DFT results

DFT-r2SCAN gives CaLaRh2Ga4 [Amm2] an E_f of -0.76 eV per atom. r2SCAN+rVV10 gives Ba3Bi2F [Cmcm] a bulk modulus K of 34 GPa. DFT-r2SCAN predicts that W2Be17 [R-3m] has a Drude plasma frequency of 3.97 eV, a r.m.s. Fermi speed of 4.41 ×10⁵ m/s, a product of resistivity and mean free path of 15.5 ×10⁻¹⁶ Ω m², a lowest Drude plasma frequency of 3.87 eV, a highest plasma frequency ω_p in any direction of 4.16 eV and a resistivity–mean free path product along the best axis of 14.8 ×10⁻¹⁶ Ω m². DFT-r2SCAN predicts that RbYSi2O6 [C2/c] has an E above hull of 22 meV/atom, an atomisation energy per atom of 6.26 eV per atom and a calculated density of 4.00 g/cm³. DFT-r2SCAN gives ZrTaSn [I4/mmm] (remark: metallic, and in good metals electrons carry most of the heat) a Pugh's ratio B/G of 2.98, a longitudinal wave velocity of 4.43 km s⁻¹, a transverse speed of sound of 2.13 km s⁻¹, an average acoustic velocity of 2.40 km s⁻¹, a characteristic Debye temperature Θ of 258 K and a theoretical minimum κ_L of 0.63 W/(m·K). DFT-r2SCAN gives Y3Rh9Zn3Si2 [P-62m] an interband contribution to ε_2 at 3 eV of 12 and an interband contribution to ε_2 at 5 eV of 8.2. r2SCAN+U gives Mg3VO4 [P2/c] a m*_DOS (electrons) of 0.38 m_e, an effective density of states for electrons at T = 300 K of 5.8e+18 cm^-3, a spacing of the two lowest conduction bands in the spin channel of the CBM of 1.05 eV, an effective mass of holes of 17 m_e, a density-of-states mass m_d* for holes of 16 m_e and an effective DOS N_v (T = 300 K) of 1.5e+21 cm^-3. DFT-r2SCAN predicts that AgCuPtF6 [P4_2nm] has a hole effective mass in the ab plane of 7.7 m_e and a hole effective mass along the c axis of 37 m_e. DFT-r2SCAN predicts that Li2Nb4O11 [C2/c] has an energy separation ΔE to the next valence band of 0.00 eV. DFT-r2SCAN gives Cu3AuS2 [P1] a Pugh's ratio B/G of 3.21, a longitudinal wave velocity of 3.50 km s⁻¹, a transverse speed of sound of 1.64 km s⁻¹, an average acoustic velocity of 1.85 km s⁻¹, a characteristic Debye temperature Θ of 212 K and a theoretical minimum κ_L of 0.56 W/(m·K). DFT-r2SCAN predicts that Ti7TaN8 [Fm-3m] has a n(Ti 3d) per atom summed over filled states of 2.5, a Ti 3d-band center vs. E_F (occupied states) of -4.04 eV, a n(Ta 5d) per atom summed over filled states of 3.1, a Ta 5d-band center vs. E_F (occupied states) of -5.12 eV, a n(N 2p) per atom summed over filled states of 4.2 and a N 2p-band center vs. E_F (occupied states) of -5.77 eV. r2SCAN+rVV10 predicts that Y4C2Se [R-3m] has an average QTAIM atomic volume of Y of 19.8 Å3, an average QTAIM atomic volume of C of 21.8 Å3 and an average QTAIM atomic volume of Se of 28.6 Å3.